gas-phase dissociative electron attachment e⁻ + SiMe(OMe) → Si(OMe)⁻ + CH3 by r2SCAN-D4//ωB97X-D3(BJ) (remark: not checked against measurements) => thermochemical reaction threshold ΔE(0 K) 2.28 eV
gas-phase dissociative ionization e⁻ + GaMe2(SiMe3) → GaMe2 + SiMe3⁺ + 2 e⁻ by PBE0-D3(BJ)//ωB97X-D3(BJ) (remark: not checked against measurements) => thermochemical reaction threshold ΔE(0 K) 9.08 eV